At the r²SCAN level, AlGa2SbAs2 (space group Cm) shows a ρ of 4.899 g/cm^3, a mean distance to the closest neighbouring atom of 2.487 Å, a lattice parameter along the a axis of 13.66 Å, a b-axis length of 4.122 Å, a c of 5.825 Å and an angle β between the conventional lattice vectors a and c of 115.2 °.
At the r²SCAN level, Pb2Sn3HgSe6 (space group Cm) shows a ρ of 6.976 g/cm^3, a mean distance to the closest neighbouring atom of 2.798 Å, a lattice parameter along the a axis of 18.66 Å, a b-axis length of 4.286 Å, a c of 9.001 Å and an angle β between the conventional lattice vectors a and c of 107.1 °.